Crystal & Space group & Functional & Remark & Energy of mixing from BeZnSi2As4 and BeZnGe2As4 in the C2 structure [meV/atom] \\
\hline
Zn3Be3Si5GeAs12 & P1, No. 1 & HSE & doubtful: it includes the strain energy of another functional's geometry & -0.110 \\